Na4Al3Si3O12Br (P-43n)
functional: r²SCAN
number of 3p electrons per aluminum atom in filled states: 0.7
occupied Al 3p band center relative to the valence band maximum: -3.20 eV
number of 3p electrons per silicon atom in filled states: 0.9
occupied Si 3p band center relative to the valence band maximum: -3.71 eV
number of 2p electrons per oxygen atom in filled states: 5.2
occupied O 2p band center relative to the valence band maximum: -2.12 eV

KCuGaF6 (Pnma)
functional: r2SCAN+U
number of 4p electrons per gallium atom in filled states: 0.6
occupied Ga 4p band center relative to the valence band maximum: -4.07 eV
number of 2p electrons per fluorine atom in filled states: 5.6
occupied F 2p band center relative to the valence band maximum: -2.64 eV

C22H13ClN2 (P-1)
functional: r2SCAN+rVV10
number of 3p electrons per chlorine atom in filled states: 5.1
occupied Cl 3p band center relative to the valence band maximum: -3.47 eV

Ba7Tl3O2 (Cmmm)
functional: r²SCAN
number of 5p electrons per barium atom in filled states: 5.9
barycentre of the filled part of the Ba 5p band referenced to the Fermi energy: -14.14 eV
number of 6s electrons per thallium atom in filled states: 1.7
barycentre of the filled part of the Tl 6s band referenced to the Fermi energy: -5.97 eV
number of 6p electrons per thallium atom in filled states: 3.0
barycentre of the filled part of the Tl 6p band referenced to the Fermi energy: -0.65 eV